Calculations on CsKCoI4 (space group P21/m) with r2SCAN+U+rVV10 yield a total magnetic moment per atom of 0.0 μB/atom.

Calculations on tetragonal Ce2CdO2Se2 (space group P42/nmc, no. 137) with DFT (r2SCAN) yield an avg. Bader charge (Ce) of 2.03 e, an avg. Bader charge (Cd) of 0.76 e, an avg. Bader charge (O) of -1.32 e and an avg. Bader charge (Se) of -1.09 e.

Calculations on hexagonal CaPd2Zn9 (space group P6/mmm, no. 191) with DFT (r2SCAN) yield an avg. Bader charge (Ca) of 1.26 e, an avg. Bader charge (Pd) of -0.69 e and an avg. Bader charge (Zn) of 0.01 e.

With DFT (r2SCAN), we obtain for tetragonal Mg2AuGe (space group P4/mmm, no. 123) a R(450 nm) of 59 %, a R(550 nm) of 82 %, a R(633 nm) of 88 % and a R(650 nm) of 88 %.